Computed values

## wurtzite aluminum nitride, S-vacancy pair (S(N)–V(N)), charge -1, spin 1/2, about C1 symmetry, nucleus: N with 4 Al at 1.84 to 1.93 Å, 4.37 Å from the atom with the most spin
r2SCAN on HSE06 geometries results
¹⁴N quadrupole coupling constant e²qQ/h: -0.43 MHz
site spin magnetisation (Voronoi-cell integration): 0.039 electrons

## ordered Hf0.5Zr0.5O2 [No. 7], C-Sc pair (C(O)–Sc(Hf)), polar orthorhombic phase, Hf and Zr in alternate (001) planes, charge 0, spin 1/2, on the O site with 2 Hf and 1 Zr at a mean 2.11 Å, about C1 symmetry, nucleus: O with 2 Hf at 2.10 to 2.22 Å and 2 Zr at 2.12 to 2.34 Å, 4.64 Å from the atom with the most spin
r2SCAN on HSE06 geometries results
remark: this charge is never the stable one
oxygen-17 quadrupole coupling constant (QCC): -1.34 MHz
site spin magnetisation (Voronoi-cell integration): 0.010 electrons

## initially clean cubic TaN(100) after adsorption of 2.6 H atoms per nm², 0.77 nm² cell
r2SCAN+rVV10 results
remark: r2SCAN+rVV10's magnetism here may be an artefact; the starting surface has a lower form
⟨q_Bader⟩ before modification, surface Ta sites taking up 1 added H: 1.90 e
average Bader charge on surface Ta atoms with 1 added H, after surface modification: 2.05 e
initial mean bond distance to back-bonded N neighbours, intact bonds, for surface Ta that takes up 1 added H: 2.189 Å
⟨d(Ta–N)⟩ of the intact back bonds after modification for surface Ta bonded to 1 of the added H atoms: 2.233 Å

## Nb on W's site beside C on S's site in free-standing monolayer 2H-WS2
rev-vdW-DF2 results
remark: such values missed their lab check
(1−/2−) CTL above the VBM: 2.30 eV
(1−/2−) CTL below the CBM: -0.44 eV
vacuum-aligned ε(-1/-2): -3.63 eV

## solid Gd(hmds)(C10H9)2 (C10H9 has SMILES Cc1cc2cccc[c-]2c1), molecular crystal, space group P21/c, 4 formula units per primitive cell
PBE0-D4//rev-vdW-DF2 results
remark: the same calculation in rev-vdW-DF2 missed its lab check on differences between like compounds
energy of sublimation in the static-lattice approximation: 129.5 kJ/mol
enthalpy of sublimation at 298 K, estimated as the static sublimation energy minus 2RT: 124.6 kJ/mol
D4 dispersion contribution to the static sublimation energy: 154.4 kJ/mol

## Sn-O bond cleavage of the Sn(OH)3-OZn(OH)(H2O)2 cluster for an oxide of In, Ga, Zn or Sn such as IGZO or ITO, by HF in aqueous solution, 3 further explicit waters, etchant at 1 mol/L, a path on which the metal first binds the new group
LC-ωPBE-D3(BJ)/SMD//B3LYP-D4 results
remark: this method missed its lab check; includes the metal's uptake of water; the metal may hold too few waters; forms with a further bridge, which can be much lower, were left out
ΔG‡(TS1) vs. separated reactants (Sn–F formation, 25 °C): -79.4 kJ/mol
ΔG(separated reactants → intermediate) at 25 °C, with the bond still intact and a new ligand other than water on the metal: -131.6 kJ/mol
relative free energy of TS2 at 25 °C (Sn-O cleavage, separated reactants taken as zero): -68.4 kJ/mol
G(product complex) − G(separated reactants) at 25 °C: -110.6 kJ/mol

## wurtzite GaN with Sr on 8.33% of the cation sites and Ge on 8.33% of the cation sites, stress-free, one quasi-random Ga40Sr4Ge4N48 cell, uniform polarization reversal through the layered hexagonal structure
HSE06 on r2SCAN+rVV10 geometries results
remark: not checked against measurements
switching barrier E_b: 461.4 meV per formula unit

## gas-phase ligand exchange Hf(N(CH3)2)4 + AlCl3 → Hf(N(CH3)2)3Cl + Al(N(CH3)2)Cl2
PW6B95-D3(BJ)//ωB97X-D3(BJ) results
remark: not checked against measurements
ΔH of reaction at 298 K: -67.8 kJ/mol

## amorphous Ga2O3, Ga atom (bonded to 4 O; 3.74 Å from the defect) at interstitial H (charge -1; as H on metal; nearest metals Ga at 1.5 Å, Ga at 2.4 Å, Ga at 3.1 Å, Ga at 3.2 Å and Ga at 3.3 Å)
LAK on r2SCAN geometries results
remark: such values missed their lab check; a learned potential made the glass; usually not the lowest form at this charge
gallium-71 quadrupolar coupling C_Q: 21.2 MHz

## reconstructed a-SiO2 surface with OH, further modified with 1.4 HCl per nm², recoil ejection of H2O from the surface, kick along the outward normal to the group H2O as a whole, which has no covalent bonds to the surface and whose O lies 2.30 Å below the highest atom, 1.45 nm² cell at 0 K
r2SCAN meta-GGA results
remark: a learned potential made the glass
pre-kick mean O-H bond length in the group: 0.97 Å
O-H distance at its nearest contact with the surface (before the kick): 1.60 Å
Q_Bader(group) before recoil: 0.02 e
Bader effective charge of the struck oxygen atom before momentum transfer: -1.35 e

## 4H-silicon carbide [No. 186], As-H pair (As(Si)–H(i)), on the quasi-cubic site of Si, net spin 0 μB at charge +2 and 1 μB at charge +1, in a metastable form at charge +2
r2SCAN meta-GGA results
remark: one charge is never the lowest (negative U); the pair isn't bound at some charges; one vibration describes it poorly; from an extrapolated curve; such values missed their lab check
Huang–Rhys factor S for relaxation in charge state +1 from the geometry of charge state +2: 17

## hydroxylated α-Al2O3(0001), with 15.3 bridging OH per nm², reaction O-H* + CoCp(CO)2 → O-Co(CO)2* + CpH (first ligand exchange), 1.37 nm² cell
rev-vdW-DF2//r2SCAN+rVV10 results
remark: not checked against measurements
reactant adsorption energy (negative if bound): -0.70 eV
energy of reaction from isolated reactants to adsorbed products, before any product desorbs: 1.70 eV